Within N12-SX, a thin film exposing the (10-10) face of MgCd2S3 (about 10 Å thick ({211} on the underlying cubic axes), with Hg for the outermost Cd) is found to have an ionization potential (IP) of 5.8 eV.
V_{Ru}⁰ (site 1 of 3) in Sc4Ru3Pd (No. 123) (32-atom cell) was studied in r²SCAN-L, where its mean density of states in a window of roughly ±0.4 eV centred on EF equals 0.578 states/eV per atom.
Co_{Ni} in LaSc2Ni (No. 123) (1 in 8) was studied in MS-PBEl (remark: doubtful: it includes the strain energy of another functional's geometry), where its substitution energy E_sub equals 0.3 eV.
Pb_{Bi}⁰ in PbBi2Po4 (No. 166) (28-atom cell) was studied in HSE06, where its calculated largest gap near EF equals 0.263 eV and its calculated gap between the highest occupied and lowest unoccupied levels equals 0.000 eV.
Within TM, a neutral Se-on-Te antisite in a sheet of In2SSeTe (35-atom cell, from the pure elements) (remark: doubtful: it includes the strain energy of another functional's geometry) is found to have an E_form of -0.6 eV.
Within MACE-MPA-0 (machine-learned potential), ZnMoO4 (C2/c) is found to have a Hill-averaged shear modulus GH of 31.20 GPa, a Hill Young's modulus EH of 82.37 GPa, a max. Γ phonon freq. (computed cell) of 847.5 cm^-1, a VRH Poisson's ratio of 0.320, a longitudinal sound velocity vl (polycrystalline) of 4.793 km/s and a S-wave velocity of the polycrystalline material of 2.466 km/s.
Within PBEsol, a thin film exposing the (100) face of YAuCuSi2 (about 10 Å thick, with Cd for the outermost Au) is found to have a mean density of states in a window of roughly ±0.2 eV centred on EF of 0.473 states/eV per atom.
Within HSE06, BiSO3F (No. 11) (remark: doubtful: it includes the strain energy of another functional's geometry) is found to have a formation energy from the elements of -1.5 eV per atom.
Sr_{Ba} (site 1 of 2) in NaBa3Ru2O9 (No. 164) (1 in 6) was studied in r2SCAN, where its mean density of states in a window of roughly ±0.4 eV centred on EF equals 0.627 states/eV per atom.
Au substituting for Si (next to 4 Si and 4 Zr) in ZrSi2 (C2/c) (1 in 20) was studied in rev-vdW-DF2, where its mean density of states in a window of roughly ±0.4 eV centred on EF equals 0.249 states/eV per atom.
Within PBEsol, Zn_{Sn}⁰ (9-fold site) in Co2ZnSn4 (No. 166) (28-atom cell) is found to have a mean density of states in a window of roughly ±0.4 eV centred on EF of 0.614 states/eV per atom.
Within PBEsol, the Ba2Ag3Se2S2(100) surface (No. 139) (9.5 Å film) is found to have an average nearest-neighbor distance of 2.632 Å, a slab thickness between the outermost nuclei of 8.160 Å and a closest atom–atom distance of 2.397 Å.